Simulation summary

According to SevenNet-l3i5 (machine-learned potential), SbAsO<sub>5</sub> (space group C2/c) has a G<sub>VRH</sub> of 38.17 GPa, a Hill-averaged Young's modulus of 97.82 GPa, a frequency of the highest optical mode at Γ in the computed cell of 868.9 cm^-1, a Poisson's ratio (Voigt–Reuss–Hill average) of 0.281, a polycrystalline longitudinal elastic wave velocity v<sub>l</sub> of 5.175 km/s and a polycrystalline transverse sound velocity of 2.854 km/s.
At the EAM (force field) level, the (010) surface of TaWMo (space group Fmm2) (6.8 Å film) shows a γ<sub>surf</sub> of 2.25 J/m2.